DFT results

Within r²SCAN-D4//ωB97X-D3(BJ), the gas-phase dissociation GaHMe → GaMe + H (remark: not checked against measurements) is found to have a dissociation energy at 0 K of 1.75 eV.
A H interstitial complexed with Ti replacing Hf in monoclinic hafnia [P21/c, #14] (charge 0, spin 1/2, about C1 symmetry, nucleus: Hf with 7 O at 2.05 to 2.25 Å, 3.4 Å from the atom with the most spin) was studied in r²SCAN on HSE06 geometries, where its atomic spin population (Voronoi partitioning) equals 0.002 electrons.
Within rev-vdW-DF2 on r²SCAN+rVV10 geometries, one Mo atom on free-standing monolayer 1H-WSe2 with O in place of one Se of the upper face (remark: not checked against measurements; assumes that the spin changes freely; a lower state that displaces an atom of the sheet isn't counted) is found to have a barrier to cross the sheet from its most stable binding site of 1.85 eV.
Within r²SCAN-D4//ωB97X-D3(BJ), the reactant complex of the gas-phase abstraction Ru(C2H5)Cp(CO)2 + H → Ru(C2H4)Cp(CO)2 + H2 (doublet) (remark: not checked against measurements) is found to have a ΔH(298 K) relative to separated reactants of -1.6 kJ/mol.
Within CCSD(T)//ωB97X-D3(BJ), the gas-phase dissociative ionization e⁻ + InHFCl → InFCl⁺ + H + 2 e⁻ (remark: not checked against measurements) is found to have a thermodynamic energy threshold E_thr at 0 K of 11.43 eV.
An ordered monolayer of the carboxylic acid C13H26O2 (R-COOH → RCOO* + ½ H2, R = dodecyl) on (0001) face of bare cobalt (Γ = 5.44 molecules nm⁻², 2/cell) was studied in optB88-vdW on rev-vdW-DF2 geometries (remark: not checked against measurements; noisy by about 0.05 eV), where its WF of the uncoated surface equals 5.24 eV.
one Ag atom on free-standing monolayer h-BN with a divacancy (at the transition state for passing through) was studied in r²SCAN+rVV10, where its sheet deformation energy equals 1.06 eV.
gaseous CH3CH2NHCH3 (partial pressure 10 Pa in 100 Pa of N2) was studied in unimolecular rate theory on PBE0-D3(BJ) (remark: the same calculation in ωB97M-V missed its lab check on main-group rates), where its log10(k_max / s⁻¹) for total one-step unimolecular decomposition at 100 °C, with k_max an upper bound equals -24.8, its log10(k_max / s⁻¹) for total one-step unimolecular decomposition at 200 °C, with k_max an upper bound equals -16.7, its log10(k_max / s⁻¹) for total one-step unimolecular decomposition at 300 °C, with k_max an upper bound equals -10.9, its log10(k_max / s⁻¹) for total one-step unimolecular decomposition at 400 °C, with k_max an upper bound equals -6.4 and its conservative (lower-bound) decomposition temperature, total one-step unimolecular rate of 0.01 s⁻¹ equals 540 °C.